{"compound": "indium sulfide (In2S3)", "space_group": "P21/m, #11", "system": "(100) facet, d_slab = 12.4 Å", "method": "DFT-LDA", "remark": "doubtful: it includes the strain energy of another functional's geometry", "surface formation energy [J m-2]": 0.60}
{"compound": "VAlO3(100) surface", "space_group": "P21/m, #11", "system": "d_slab = 19.6 Å", "method": "HISS", "remark": "not the ground state; doubtful: it includes the strain energy of another functional's geometry", "surface formation energy [J m-2]": 1.74}
{"compound": "Ca2LaRh", "space_group": "Cmcm", "system": "(110) surface, 3.7 Å film", "method": "HSE06 hybrid DFT", "remark": "doubtful: it includes the strain energy of another functional's geometry", "surface formation energy [J m-2]": 0.70}
{"compound": "TaMo3C2N2(11-20) surface", "space_group": "P-6m2, #187", "system": "d_slab = 7.2 Å", "method": "vdW-DF-cx", "remark": "doubtful: it includes the strain energy of another functional's geometry", "surface formation energy [J m-2]": 3.46}
{"compound": "Ag3Al(001) surface", "space_group": "C2/c, #15", "system": "d_slab = 7.0 Å", "method": "mBEEF", "remark": "doubtful: it includes the strain energy of another functional's geometry", "surface formation energy [J m-2]": 0.80}
{"compound": "FeCoPtNi", "space_group": "I-4m2", "system": "(100) surface, 5.5 Å film", "method": "MS-B86bl", "remark": "doubtful: it includes the strain energy of another functional's geometry", "surface formation energy [J m-2]": 2.39}
{"compound": "LaRhPdSbAs", "space_group": "P4/nmm", "system": "(100) surface, 13.4 Å film", "method": "HSE06 hybrid DFT", "remark": "doubtful: it includes the strain energy of another functional's geometry", "surface formation energy [J m-2]": 1.12}
{"compound": "rutile-type chromium dioxide(100) surface", "system": "d_slab = 11.0 Å", "method": "r2SCAN meta-GGA", "surface formation energy [J m-2]": 1.32}
{"compound": "Ta5WMo6(001) surface", "space_group": "Immm, #71", "system": "d_slab = 20.3 Å", "method": "HISS", "remark": "doubtful: it includes the strain energy of another functional's geometry", "surface formation energy [J m-2]": 3.22}
{"compound": "sodium tetrathiotantalate (Na3TaS4)", "space_group": "I-42m, #121", "system": "(100) facet, d_slab = 6.2 Å", "method": "HSE06 hybrid DFT", "surface formation energy [J m-2]": 0.20}
{"compound": "CaCoSb2(101) surface", "space_group": "P4/nmm, #129", "system": "d_slab = 7.8 Å", "method": "vdW-DF", "remark": "doubtful: it includes the strain energy of another functional's geometry", "surface formation energy [J m-2]": 0.57}
{"compound": "TiNbSi4(110) surface", "space_group": "F222, #22", "system": "d_slab = 8.3 Å", "method": "PET-OMAD-S (machine-learned potential)", "surface formation energy [J m-2]": 2.53}